| formula | space group | system | theory | result |
|---|---|---|---|---|
| cubic LiAuAl | #216 | - | r²SCAN | net magnetic moment μ 0.00 μB per atom |
| monoclinic Pt4Ag3Au5 | #8 | (001) surface | the study of adsorption in BEEF-vdW (on RPBE's structures) | BEEF-vdW ensemble standard deviation of the OH adsorption energy 0.18 eV; BEEF-vdW ensemble standard deviation of the OOH adsorption energy 0.31 eV; spread of the binding energy difference between adsorbed OH and OOH across the BEEF-vdW ensemble 0.19 eV |